At the HSE06 + SOC level, CB electrons in monoclinic HgAgPS4 in No. 7 shows a S (600 K, doping 1e+18 cm⁻³) of -438 uV/K, a S (600 K, doping 1e+19 cm⁻³) of -245 uV/K, a S (600 K, doping 1e+20 cm⁻³) of -94 uV/K and a S (600 K, doping 1e+21 cm⁻³) of -59 uV/K.

According to HSE06 + SOC, CB electrons in trigonal Ca2BaP2 in No. 164 has a S (600 K, doping 1e+18 cm⁻³) of -618 uV/K, a S (600 K, doping 1e+19 cm⁻³) of -420 uV/K, a S (600 K, doping 1e+20 cm⁻³) of -228 uV/K and a S (600 K, doping 1e+21 cm⁻³) of -78 uV/K.

At the r2SCAN + SOC level, electrons in CsClO4 in Pnma shows a S (600 K, doping 1e+18 cm⁻³) of -506 uV/K, a S (600 K, doping 1e+19 cm⁻³) of -311 uV/K and a S (600 K, doping 1e+20 cm⁻³) of -134 uV/K.

At the r2SCAN + SOC level, CB electrons in orthorhombic TaInZn2N4 in No. 31 shows a S (600 K, doping 1e+18 cm⁻³) of -507 uV/K, a S (600 K, doping 1e+19 cm⁻³) of -311 uV/K and a S (600 K, doping 1e+20 cm⁻³) of -134 uV/K.

According to r2SCAN + SOC, electrons in Zn3Mo2O9 in P21/m (remark: The electrons are so heavy that they may hop rather than move in bands, which the calculation assumes) has a S (600 K, doping 1e+18 cm⁻³) of -754 uV/K, a S (600 K, doping 1e+19 cm⁻³) of -555 uV/K, a S (600 K, doping 1e+20 cm⁻³) of -358 uV/K and a S (600 K, doping 1e+21 cm⁻³) of -165 uV/K.

According to HSE06 + SOC, CB electrons in monoclinic RbZn4B3O9 in No. 13 has a S (600 K, doping 1e+18 cm⁻³) of -488 uV/K, a S (600 K, doping 1e+19 cm⁻³) of -293 uV/K and a S (600 K, doping 1e+20 cm⁻³) of -121 uV/K.

At the r2SCAN + SOC level, p-type carriers in orthorhombic Sn4Te3Se in No. 65 (remark: The undoped crystal's own electrons and holes change the coefficient by 10 μV/K or more up to 10¹⁹ per cm³ at 300 K, up to 10¹⁹ at 600 K and up to 10²⁰ at 900 K, and the second set's often at heavier doping and lower temperature too. Those values, of which some even have their sign reversed, hang on the overlap, and on giving electrons and holes the same relaxation time. r2SCAN can close a real gap. HSE06 gives these bands no gap) shows a S (600 K, doping 1e+18 cm⁻³) of 21 uV/K, a S (600 K, doping 1e+19 cm⁻³) of 70 uV/K, a S (600 K, doping 1e+20 cm⁻³) of 147 uV/K and a S (600 K, doping 1e+21 cm⁻³) of 63 uV/K.

At the HSE06 + SOC level, p-type carriers in monoclinic Cd2MgO3 in No. 9 shows a S (600 K, doping 1e+18 cm⁻³) of 794 uV/K, a S (600 K, doping 1e+19 cm⁻³) of 596 uV/K, a S (600 K, doping 1e+20 cm⁻³) of 399 uV/K and a S (600 K, doping 1e+21 cm⁻³) of 214 uV/K.

According to HSE06 + SOC, p-type carriers in rhombohedral LuHCl in No. 166 has a S (600 K, doping 1e+18 cm⁻³) of -29 uV/K, a S (600 K, doping 1e+19 cm⁻³) of -29 uV/K, a S (600 K, doping 1e+20 cm⁻³) of -26 uV/K and a S (600 K, doping 1e+21 cm⁻³) of 11 uV/K.

At the HSE06 + SOC level, electrons in La3CuSiSe7 in P63 shows a S (600 K, doping 1e+18 cm⁻³) of -581 uV/K, a S (600 K, doping 1e+19 cm⁻³) of -383 uV/K, a S (600 K, doping 1e+20 cm⁻³) of -191 uV/K and a S (600 K, doping 1e+21 cm⁻³) of -26 uV/K.

At the r2SCAN + SOC level, p-type carriers in orthorhombic ZnSiAsP in No. 24 shows a S (600 K, doping 1e+18 cm⁻³) of 600 uV/K, a S (600 K, doping 1e+19 cm⁻³) of 405 uV/K, a S (600 K, doping 1e+20 cm⁻³) of 227 uV/K and a S (600 K, doping 1e+21 cm⁻³) of 95 uV/K.

At the HSE06 + SOC level, p-type carriers in orthorhombic La2CaO4 in No. 62 shows a S (600 K, doping 1e+18 cm⁻³) of 704 uV/K, a S (600 K, doping 1e+19 cm⁻³) of 506 uV/K, a S (600 K, doping 1e+20 cm⁻³) of 309 uV/K and a S (600 K, doping 1e+21 cm⁻³) of 123 uV/K.

According to r2SCAN + SOC, p-type carriers in orthorhombic La3SiN4F in No. 62 has a S (600 K, doping 1e+18 cm⁻³) of 715 uV/K, a S (600 K, doping 1e+19 cm⁻³) of 517 uV/K, a S (600 K, doping 1e+20 cm⁻³) of 318 uV/K and a S (600 K, doping 1e+21 cm⁻³) of 119 uV/K.

According to r2SCAN + SOC, p-type carriers in orthorhombic AgLaBaS3 in No. 63 has a S (600 K, doping 1e+18 cm⁻³) of 696 uV/K, a S (600 K, doping 1e+19 cm⁻³) of 499 uV/K, a S (600 K, doping 1e+20 cm⁻³) of 307 uV/K and a S (600 K, doping 1e+21 cm⁻³) of 141 uV/K.

At the HSE06 + SOC level, p-type carriers in orthorhombic Ca4N2S in No. 63 shows a S (600 K, doping 1e+18 cm⁻³) of 689 uV/K, a S (600 K, doping 1e+19 cm⁻³) of 491 uV/K, a S (600 K, doping 1e+20 cm⁻³) of 295 uV/K and a S (600 K, doping 1e+21 cm⁻³) of 118 uV/K.

According to HSE06 + SOC, CB electrons in tetragonal SnCd2GeAs4 in No. 82 has a S (600 K, doping 1e+18 cm⁻³) of -184 uV/K and a S (600 K, doping 1e+19 cm⁻³) of -70 uV/K.